Calculated properties

Compound; System; Functional; Remark; Result
amorphous SiO2 with 1.4 free OH per nm²; "etch step (*O)2SiF2 + HF(g) + HF(g) → (*O)SiF3 + *OH + HF(g) (HF breaking the Si-O back bond, with a second HF as the proton's relay; once the site has reacted with 1 HF), at the Si that starts bonded to F at 1.58, F at 1.58, O at 1.59 and O at 1.60 Å, whose 1.60 Å bond breaks, 1.45 nm² cell"; rev-vdW-DF2//r²SCAN+rVV10; "not checked against measurements; a better way to the gas may need less; one patch of a glass that a learned potential made; one site of one small amorphous model; the surface is metastable, as it has a lower form"; desorption energy of the gas-phase product 0.48 eV
beta-Si3N4 (0001) surface, 6.0 NH2/nm² + 6.0 NH/nm²; reaction N-H* + Ta(NtBu)(NEt2)3 → N-Ta(NtBu)(NEt2)2* + HNEt2 (first ligand exchange), 1.50 nm² surface cell; RPBE//r²SCAN+rVV10; "not checked against measurements; includes a rearrangement after desorption"; desorption energy of the gaseous product -2.42 eV
fluorinated (110) facet of rutile-phase TiO2 bearing 5.2 terminally bonded and 5.2 bridge-bonded fluorine atoms per nm²; etch step *TiF + *O + HF(g) + HF(g) → *TiF-F + *O-H + HF(g) (HF splitting its H-F bond over TiF and O, with a second HF as the proton's relay), 1.15 nm² surface cell; HSE06-D3(BJ)//r²SCAN+rVV10; "not checked against measurements; a better way to the gas may need less; sensitive to the slab's thickness; the surface is metastable, as it has a lower form"; product desorption energy 0.31 eV
Ru(0001) + 1.0 F nm⁻² (terrace); etch step *RuOF + *F → RuOF2(g) (the Ru is an adatom, and takes F from the terrace), 1.01 nm² surface cell; RPBE//r²SCAN+rVV10; "not checked against measurements; the open-shell product is less sure"; product desorption energy 2.97 eV
Si0.5Ge0.5(100), with OH on each dimer's Si and H on its Ge, on alternate sides of the row; etch step (*Ge)(*GeH)(*Si)Si(OH) + HF(g) + HF(g) → (*Ge)(*GeH)SiF(OH) + *SiH + HF(g) (HF breaking the Si-Si back bond, with a second HF as the proton's relay), at the Si that starts bonded to O at 1.66, Si at 2.36, Ge at 2.40 and Ge at 2.47 Å, whose 2.36 Å bond breaks, 1.22 nm² cell; RPBE//r²SCAN+rVV10; "not checked against measurements; a better way to the gas may need less; one random arrangement of the alloy"; desorption energy of the gas-phase product 0.21 eV
4H-SiC(0001), with one OH on each top Si atom; reaction O-H* + Hf(NMe2)4 → O-Hf(NMe2)3* + HNMe2 (first ligand exchange), 0.98 nm² surface cell; rev-vdW-DF2//r²SCAN+rVV10; "not checked against measurements; includes a rearrangement after desorption; on the hexagonally stacked one of this polytype's two terraces; other bonds change too"; desorption energy of the gaseous product -0.55 eV
Nb(110) + 3.3 F nm⁻² (terrace); etch step *NbOF2 + *F → NbOF3(g) (the Nb is an adatom, and takes F from the terrace), 1.23 nm² surface cell; RPBE//r²SCAN+rVV10; not checked against measurements; energy to desorb the gaseous product from its lowest-energy adsorbed form found 1.70 eV
Si(111), with one H on each top Si atom; etch step (*Si)3Si• + Br2(g) → (*Si)3SiBr + Br(g) (the dangling bond taking Br from Br2), 1.15 nm² cell; HSE06-D3(BJ)//r²SCAN+rVV10 with a CCSD(T) cluster correction; "not checked against measurements; its electronic state is in doubt"; desorption energy of the gas-phase product 0.25 eV